| Compound | Space group | Case | Method | Remark | Result | experimental value |
|---|---|---|---|---|---|---|
| Ni<sub>9</sub>PtCo<sub>2</sub> | P4/mmm, tetragonal | - | PBE | - | density of states within about 0.4 eV of the Fermi energy 1.440 states/eV per atom; spin polarisation of the electronic states near the Fermi level -66.41 %; largest atomic spin magnetic moment 1.807 μ_B | - |
| V<sub>2</sub>Na<sub>2</sub>K<sub>2</sub>O<sub>7</sub> | P6<sub>3</sub>/mmc, hexagonal | - | PBE+U | - | magnetic moment per atom 0.00 Bohr magnetons per atom | - |
| Rb<sub>2</sub>SBr<sub>3</sub>I<sub>3</sub> | R3m, rhombohedral | +1.5% shear deformation between [0001] and [1-100] | GLLB-SC | doubtful | electron effective mass 0.29 m_0 | - |
| BaCaTi2O6 | Amm2 | - | HSE06 | - | theoretical bandgap energy 3.69 eV | - |
| Ga<sub>4</sub>Sb<sub>3</sub>As | P-43m, cubic | fixed In<sub>4</sub>Sb<sub>3</sub>As cell | PBEsol | - | avg. NN distance r<sub>NN</sub> 2.736 Å; Ga-site bond length averaged over the 4 nearest neighbours 2.779 Å | - |
| WC-type TaN | - | - | PET-OMat-S (machine-learned potential) | - | softest optical mode frequency at q = 0 (negative if unstable) 501.4 cm^-1 | - |
| InMn<sub>2</sub>NaTe<sub>4</sub> | I-42m, tetragonal | - | PBE+U | - | theoretical bandgap energy 1.70 eV | - |
| Sc<sub>2</sub>Bi<sub>2</sub>Se<sub>3</sub>Te<sub>3</sub> | Cm, monoclinic | - | PBE+D3(BJ) | doubtful | directional harmonic mean hole mass ⟨1/m<sub>h</sub>*⟩⁻¹ 0.227 m_0 | - |
| AlScN<sub>2</sub> | P-6m2, hexagonal | - | LDA | - | cell volume per atom 11.3 Å3/atom | - |
| AlN | - | +1.5% (0001) biaxial strain | PBE+D4 | - | theoretical bandgap energy 3.98 eV | unstrained AlN (wurtzite, P63mc): band gap = 6.2 eV (298 K) |
| Sn<sub>4</sub>CoZr<sub>2</sub> | Cmcm, orthorhombic | - | PBE | - | cell volume per atom 21.4 Å3/atom | - |
| ZnHg<sub>2</sub>Te<sub>3</sub> | C2, monoclinic | - | RPBE+D3 | - | electron effective mass 0.24 m_0 | - |